Simulation summary

formula & symmetry & lab value & functional & net magnetization [μB per atom] \\
\hline
EuRuGe & P4/nmm & - & r²SCAN & 2.35 \\
AgCr2PaO8 & I-4m2 & - & r²SCAN & 0.17 \\
Ca3AcTi4O12 & Pm & - & r2SCAN+U & 0.05 \\
MgFe2O4 (magnesium ferrite) & Cmcm & MgFe2O4 (spinel, Fd-3m): saturation moment per atom = 0.157 μB (0 K) & r2SCAN+U & 0.00 \\
Ti4Zn3Al & Pmmm & - & r²SCAN & 0.00 \\
V3O4F2 & Pc & - & r2SCAN+U & 0.56 \\
Co4ZnGa5 & P4/mmm & - & r²SCAN & 0.00 \\
Rb2CuZnF6 & Pmmm & - & r2SCAN+U & 0.00 \\
Zn2Fe3VO8 & C2/m & - & r2SCAN+U & 0.00 \\
Ca2CuRuO6 & P2_1/c & - & r²SCAN & 0.10 \\
Ca2AlRuO6 & P4/mmm & - & r²SCAN & 0.00 \\
K2Cu3RhF12 & P-1 & - & r2SCAN+U & 0.11 \\
Cr2C & Pnnm & - & r²SCAN & 0.00 \\
Mn2Co5SiB2 & P4/mbm & - & r²SCAN & 0.97 \\
TlAc2OsO8 & P-1 & - & r²SCAN & 0.00 \\
MnTa2O6 & P-31m & - & r2SCAN+U & 0.00 \\